Computed values

- GeS$_{2}$ glass, one Kr atom, at one cell's lowest site, centred 3.35 Å from the nearest atom of the undisturbed glass, closest contact Kr to S 3.43 Å: rev-vdW-DF2 on r2SCAN+rVV10 geometries (remark: not checked against measurements; a learned potential made the glass) ΔE$_{sol}$ (free gas → dissolved state, negative if exothermic) -0.18 eV
- amorphous Si$_{2}$N$_{2}$O with one added Zn atom, charge 0, mean over cells' lowest sites: DD-PBE0 on r2SCAN geometries (remark: not checked against measurements; a learned potential made the glass; the guest binds to a flaw of the glass in some cells; the glass settled further in some cells) insertion energy relative to an isolated Zn atom -0.39 eV
- extra Ta atom in OSG (SiCOH) in which one quarter of the bridges are CH$_{2}$, charge +1, Fermi level at mid-gap, mean over cells' lowest sites: DD-PBE0 on r2SCAN geometries (remark: not checked against measurements; the glass is a bond-switching model) insertion energy relative to an isolated Ta atom -3.54 eV
- an extra Au atom in amorphous La2O3, charge -1, Fermi level at mid-gap, mean over cells' lowest sites: DFT (r2SCAN) (remark: not checked against measurements; a learned potential made the glass; the glass settled further in some cells) solution energy referenced to bulk Au 1.19 eV, insertion energy relative to an isolated Au atom -2.24 eV
- WC (tungsten carbide) (space group P-6m2), V_C–Cl complex, Cl next to 6 W and 8 C, including the vacancy's formation, Cl taken from Cl2 gas, removed C referred to the pure element: DFT (r2SCAN) (remark: not checked against measurements) solution energy without ZPE correction 3.27 eV, dissolution energy including zero-point vibrational energy 3.33 eV
- PtAl$_{2}$ (platinum dialuminide) (space group Fm-3m), interstitial I atom, most stable site, I takes a site of Pt and pushes that atom out, I next to 8 Al and 1 Pt, host Pt displaced off the lattice sites, I taken from I2 gas: RPBE on rescaled r2SCAN geometries (remark: not checked against measurements; the lowest interstitial has a host atom off its site, which may take a high barrier to reach; in the undisturbed crystal it would dissolve less, bind to vacancies much more strongly and perhaps move faster) solution energy without ZPE correction 2.48 eV, ZPE-corrected solution energy (ZPE from r2SCAN) 2.50 eV
- amorphous TiSi2O6, one triplet O2 molecule, at one cell's lowest site, centred 3.09 Å from the nearest atom of the undisturbed glass, closest contact O to O 3.04 Å: r2SCAN+rVV10 (remark: not checked against measurements; a learned potential made the glass; the search can miss sites where the gas takes an electron or reacts) ΔE$_{sol}$ (free gas → dissolved state, negative if exothermic) -0.32 eV, ZPE term in the dissolution energy 0.02 eV
- RuTi (space group Pm-3m), La on Ti's site, rich limits set by the pure elements or spontaneous vacancies, ignoring other compounds: optB86b-vdW on r2SCAN geometries (remark: not checked against measurements) defect formation energy of dissolved La, Ru-rich chemical potentials, bulk La reference 2.01 eV, defect formation energy of dissolved La, Ti-rich chemical potentials, bulk La reference 3.54 eV